Compound, Symmetry, Theory, Result
ordered NaIn0.5Ga0.5Br2, P2/m, r2SCAN+rVV10 shifted to the HSE06 gap, refractive index n (λ → ∞) 2.05; high-frequency relative permittivity 4.20; optical constant n at 589 nm 2.15; optical anisotropy Δn in the long-wavelength limit 0.063; birefringence value (Δn) at λ = 589 nm 0.074; Abbe's number 14
Li2NiO2, Immm, r2SCAN+U shifted to the HSE06 gap, refractive index n (λ → ∞) 1.94; high-frequency relative permittivity 3.75; optical constant n at 589 nm 1.99; optical anisotropy Δn in the long-wavelength limit 0.171; birefringence value (Δn) at λ = 589 nm 0.187; Abbe's number 25
Ca2MnN4W, Pmn2_1, r2SCAN shifted to the HSE06 gap, refractive index n (λ → ∞) 2.41; high-frequency relative permittivity 5.78; optical constant n at 589 nm 2.56; optical anisotropy Δn in the long-wavelength limit 0.118; birefringence value (Δn) at λ = 589 nm 0.167; Abbe's number 11
Sr5Ag2F12, C2/m, r2SCAN shifted to the HSE06 gap, refractive index n (λ → ∞) 1.51; high-frequency relative permittivity 2.27; optical constant n at 589 nm 1.52; optical anisotropy Δn in the long-wavelength limit 0.006; birefringence value (Δn) at λ = 589 nm 0.007; Abbe's number 71
Al2As4BaSr2, C2/m, r2SCAN+rVV10 shifted to the HSE06 gap, refractive index n (λ → ∞) 2.91; high-frequency relative permittivity 8.47; optical constant n at 589 nm 3.33; optical anisotropy Δn in the long-wavelength limit 0.164; birefringence value (Δn) at λ = 589 nm 0.269; direct-transition absorption onset at α = 1 × 10⁴ cm⁻¹ 1.19 eV
C4H10N3O5P, P-1, r2SCAN+rVV10 shifted to the HSE06 gap, refractive index n (λ → ∞) 1.64; high-frequency relative permittivity 2.68; optical constant n at 589 nm 1.67; optical anisotropy Δn in the long-wavelength limit 0.288; birefringence value (Δn) at λ = 589 nm 0.317; Abbe's number 28
BaO6PdTe, P312, r2SCAN shifted to the HSE06 gap, refractive index n (λ → ∞) 2.09; high-frequency relative permittivity 4.35; optical constant n at 589 nm 2.18; optical anisotropy Δn in the long-wavelength limit 0.176; birefringence value (Δn) at λ = 589 nm 0.220; Abbe's number 15
FeGe2O7Y, C2/m, r2SCAN+U shifted to the HSE06 gap, refractive index n (λ → ∞) 1.88; high-frequency relative permittivity 3.53; optical constant n at 589 nm 1.92; optical anisotropy Δn in the long-wavelength limit 0.050; birefringence value (Δn) at λ = 589 nm 0.056; Abbe's number 31
C3H5CdCl3N2, C2/c, r2SCAN+rVV10 shifted to the HSE06 gap, refractive index n (λ → ∞) 1.74; high-frequency relative permittivity 3.02; optical constant n at 589 nm 1.76; optical anisotropy Δn in the long-wavelength limit 0.093; birefringence value (Δn) at λ = 589 nm 0.101; Abbe's number 39
Cu2F8Zn, P2_1/c, r2SCAN shifted to the HSE06 gap, refractive index n (λ → ∞) 1.78; high-frequency relative permittivity 3.15; optical constant n at 589 nm 1.85; optical anisotropy Δn in the long-wavelength limit 0.428; birefringence value (Δn) at λ = 589 nm 0.504; Abbe's number 12
CoO3Pd, R-3, r2SCAN+U shifted to the HSE06 gap, refractive index n (λ → ∞) 3.02; high-frequency relative permittivity 9.11; optical constant n at 589 nm 3.64; optical anisotropy Δn in the long-wavelength limit 0.063; birefringence value (Δn) at λ = 589 nm 0.123; direct-transition absorption onset at α = 1 × 10⁴ cm⁻¹ 2.29 eV
FeV(PO4)2(OH)2, P-1, r2SCAN+U shifted to the HSE06 gap, refractive index n (λ → ∞) 2.14; high-frequency relative permittivity 4.56; optical constant n at 589 nm 2.33; optical anisotropy Δn in the long-wavelength limit 0.245; birefringence value (Δn) at λ = 589 nm 0.372; Abbe's number 6.0
Cs2MgS4Ti, Fddd, r2SCAN+rVV10 shifted to the HSE06 gap, refractive index n (λ → ∞) 1.99; high-frequency relative permittivity 3.98; optical constant n at 589 nm 2.09; optical anisotropy Δn in the long-wavelength limit 0.103; birefringence value (Δn) at λ = 589 nm 0.129; Abbe's number 14
CrLi2O6Po, R3, r2SCAN shifted to the HSE06 gap, refractive index n (λ → ∞) 2.56; high-frequency relative permittivity 6.57; optical constant n at 589 nm 2.98; optical anisotropy Δn in the long-wavelength limit 0.346; birefringence value (Δn) at λ = 589 nm 0.507; direct-transition absorption onset at α = 1 × 10⁴ cm⁻¹ 2.58 eV
Ba2AsP, Cm, r2SCAN+rVV10 shifted to the HSE06 gap, refractive index n (λ → ∞) 3.19; high-frequency relative permittivity 10.1; optical constant n at 589 nm 3.12; optical anisotropy Δn in the long-wavelength limit 0.418; birefringence value (Δn) at λ = 589 nm 0.516; direct-transition absorption onset at α = 1 × 10⁴ cm⁻¹ 0.71 eV
AmBa2O6Y, Fm-3m, r2SCAN shifted to the HSE06 gap, refractive index n (λ → ∞) 2.06; high-frequency relative permittivity 4.24; optical constant n at 589 nm 2.12; Abbe's number 24; direct-transition absorption onset at α = 1 × 10⁴ cm⁻¹ 3.43 eV; theoretical E_onset − Eg 0.14 eV